Ge1 Mo1 Si1 (F222) by DFT (PBEsol) → lowest optical phonon at the zone centre (negative if imaginary) 113.8 cm⁻¹